Computed values

α-cristobalite SiO2(101) with 4.9 single silanols per nm², gain peak (mostly the O-H stretch of OH bonded to Hf) in the infrared difference spectrum (after less before, reacting groups only, field normal to the surface, 20 cm-1 line width) of the step Hf-O-H* + InMe3 → Hf-O-InMe2* + CH4 (earlier: HfCl4 binds at O-H and loses Cl as HCl, then H2O replaces the grafted group's Cl with OH, releasing HCl (three times)), 1.6 nm² cell | r2SCAN+rVV10 (remark: not checked against measurements; the product may have lower forms) | IR intensity gained per cell (single-line equivalent at equal height): 36 km/mol
H–Si(100)(2×1) with one Si–H bond per dimer atom, gain peak (mostly the Si-H stretch of SiH bonded to three Si; the lower in wavenumber of 2 such) in the infrared difference spectrum (after less before, reacting groups only, field normal to the surface, 20 cm-1 line width) of the step Si-H* + CoCp2 → Si-C5H5* + CoH(C5H5), cell area 1.2 nm² | r2SCAN+rVV10 (remark: not checked against measurements; the product may have lower forms) | IR intensity gained per cell (single-line equivalent at equal height): 12 km/mol